formula  symmetry  case  method  remark  ΔE_sub [eV]
Hf3Ti7Ga3Sb3  P-62m  Ge substituting for Sb, 1 in 6  vdW-DF3-opt1  -  -0.6
Ga4Zn3Ca2Si  C222  Li dopant on a Ga site (site 2 of 3), 1 in 12  GGA-PBEsol  -  0.2
Hf5Zr2C3N4  Cm  Ti substituting for Zr (next to 3 C and 3 N), 1 in 6  PET-MAD-S 1.6 (machine-learned potential)  -  0.2
Hf2S3Te  -  Sb dopant on a Te site in a sheet, 1 in 6  GAM  doubtful: it includes the strain energy of another functional's geometry  1.2
Heusler ScCu2Ga  Fm-3m  Lu substituting for Sc, 1 in 8  MACE-MPA-0 (machine-learned potential)  -  0.1
A15 Nb3Ge  -  Na dopant on a Ge site, 1 in 8  PET-OMat-S (machine-learned potential)  -  4.9
hexagonal Ga2S3  P61  As substituting for Ga (site 1 of 2), 1 in 12  HSE  doubtful: it includes the strain energy of another functional's geometry  2.6
Ga5CoU  P4/mmm  Ni dopant on a Co site, 1 in 4  GGA-PBEsol  -  0.0